Cr3NbHf2N6 (P3m1), at 2.5 GPa by PBEsol+DMFT → largest screened d-shell local moment in the paramagnetic phase 2.450 Bohr magnetons, largest instantaneous d-electron local moment 2.782 Bohr magnetons
VWZr2C4 (R-3m), on the lattice of VWTi2C4 by PBEsol+DMFT → largest screened d-shell local moment in the paramagnetic phase 0.118 Bohr magnetons, largest instantaneous d-electron local moment 1.707 Bohr magnetons, quasiparticle mass enhancement 1.065
CrAsS$_2$ (No. 12) by PBEsol+DMFT → largest screened d-shell local moment in the paramagnetic phase 3.015 Bohr magnetons, largest instantaneous d-electron local moment 3.258 Bohr magnetons
IrRh$_2$Fe$_3$Cu$_2$ (No. 69) by PBEsol+DMFT → largest screened d-shell local moment in the paramagnetic phase 2.576 Bohr magnetons, largest instantaneous d-electron local moment 2.787 Bohr magnetons
Co$_2$Pd$_3$Pt$_3$ (No. 69) by PBEsol+DMFT (remark: not the ground state) → largest screened d-shell local moment in the paramagnetic phase 1.829 Bohr magnetons, largest instantaneous d-electron local moment 1.996 Bohr magnetons
MnCo2Pb (Fm-3m), -1.5% uniaxial strain along [001] by PBEsol+DMFT → largest screened d-shell local moment in the paramagnetic phase 3.578 Bohr magnetons, largest instantaneous d-electron local moment 3.721 Bohr magnetons
full-Heusler Co$_2$FeAl, +2.4% biaxial strain parallel to (110) by PBEsol+DMFT → largest screened d-shell local moment in the paramagnetic phase 2.559 Bohr magnetons, largest instantaneous d-electron local moment 2.773 Bohr magnetons
Co$_4$SiGe (No. 31), lattice fixed to that of Ru$_4$SiGe by PBEsol+DMFT → largest screened d-shell local moment in the paramagnetic phase 0.752 Bohr magnetons, largest instantaneous d-electron local moment 1.575 Bohr magnetons, quasiparticle mass enhancement 2.140
NbS$_2$ (niobium disulphide) (No. 166), ε_[11-20] = -3%, uniaxial by PBEsol+DMFT → largest screened d-shell local moment in the paramagnetic phase 0.133 Bohr magnetons, largest instantaneous d-electron local moment 1.674 Bohr magnetons, quasiparticle mass enhancement 1.104
Ru$_4$CoNi$_3$ (No. 44), at p = 20 GPa by PBEsol+DMFT → largest screened d-shell local moment in the paramagnetic phase 0.397 Bohr magnetons, largest instantaneous d-electron local moment 1.550 Bohr magnetons, quasiparticle mass enhancement 1.414
MgHfNi$_4$ (No. 216) by PBEsol+DMFT → largest screened d-shell local moment in the paramagnetic phase 0.070 Bohr magnetons, largest instantaneous d-electron local moment 1.004 Bohr magnetons, quasiparticle mass enhancement 1.354
Cu$_2$CoS$_3$ (No. 59), ε_[001] = +0.5%, uniaxial by PBEsol+DMFT → largest screened d-shell local moment in the paramagnetic phase 0.268 Bohr magnetons, largest instantaneous d-electron local moment 1.529 Bohr magnetons, quasiparticle mass enhancement 1.261
Au2Co2TeO6 (C2/m) by PBEsol+DMFT → largest screened d-shell local moment in the paramagnetic phase 2.873 Bohr magnetons, largest instantaneous d-electron local moment 2.899 Bohr magnetons
NiCo$_5$Ge$_3$ (No. 193), at p = 2 GPa by PBEsol+DMFT → largest screened d-shell local moment in the paramagnetic phase 0.354 Bohr magnetons, largest instantaneous d-electron local moment 1.450 Bohr magnetons, quasiparticle mass enhancement 1.599
YMn2SnSi (I4mm), +2% uniaxial strain along [110], other dimensions held by PBEsol+DMFT → largest screened d-shell local moment in the paramagnetic phase 2.414 Bohr magnetons, largest instantaneous d-electron local moment 2.904 Bohr magnetons
Sc$_4$IrCoNi$_2$ (No. 166) by PBEsol+DMFT → largest screened d-shell local moment in the paramagnetic phase 0.215 Bohr magnetons, largest instantaneous d-electron local moment 1.422 Bohr magnetons, quasiparticle mass enhancement 1.217